{"compound": "CaLa₄Te₅ (100) surface", "space_group": "I4/mmm, tetragonal", "system": "9.0 Å thick layer", "method": "DFT-r2SCAN", "average DOS within approximately ±0.2 eV of the Fermi level [states/eV per atom]": 0.656}
{"compound": "YRhAu₂ (100) surface", "space_group": "I-4m2, tetragonal", "system": "10.4 Å thick layer", "method": "DFT (LDA)", "average DOS within approximately ±0.2 eV of the Fermi level [states/eV per atom]": 0.495}
{"compound": "RhCoAl₂ (110) surface", "space_group": "Fm-3m, cubic", "system": "16.4 Å thick layer", "method": "DFT-HSE06", "average DOS within approximately ±0.2 eV of the Fermi level [states/eV per atom]": 0.203}
{"compound": "V₄Ru₄Ni₅ (100) surface", "space_group": "I4/m, tetragonal", "system": "13.8 Å thick layer", "method": "r2SCAN+rVV10", "average DOS within approximately ±0.2 eV of the Fermi level [states/eV per atom]": 0.885}